First-principles data

formula  space group  system  lab value  method  remark  result
orthorhombic Ba1 Ca1 Ge1  Pnma  -  -  r²SCAN  -  formation energy -0.72 eV/atom
hexagonal Fe3 Ga1 Si2  P6/mmm  double counting: fixed, kelvin: 600  -  r2SCAN+DMFT at 600 K with a fixed double counting, paramagnetic  -  paramagnet's gap by DMFT 0.0 eV
NaCl-type LaP  -  -  density = 5.22 g/cm³, cohesive energy = 1050 kJ/mol (heats of formation)  r2SCAN+rVV10  -  density 5.09 g/cm³; energy above competing phases -237 meV/atom; cohesive energy 5.71 eV/atom
monoclinic Re1 S32 Ti15  Cm  -  -  r²SCAN  -  largest atomic moment 1.41 μB; magnetisation 0.00 T; lead of parallel spins over the best other order -23 meV per magnetic atom
tetragonal Ba1 Bi2 Li2  I4/mmm  -  -  HSEsol  -  computed band gap 0.00 eV
Ta2GaN  P63/mmc  dilute Si solute  -  r²SCAN  -  heat of solution of Si on N's site 3.00 eV; heat of solution of Si on N's site at saturation 3.99 eV; change of volume by one atom of Si on N's site 13.5 Å³
tetragonal O4 Pt1 V1  I4₁md  -  -  HSE  -  computed least direct gap 2.36 eV
hexagonal Pt2 Sn1 Tb1  P6₃/mmc  -  -  r²SCAN  4f moments left out  net magnetic moment 0.00 μB/atom